| formula | symmetry | method | total magnetic moment per atom [μB/atom] |
|---|---|---|---|
| Tl$_{2}$FeGaS$_{4}$ | C2 | r2SCAN+rVV10 | 0.00 |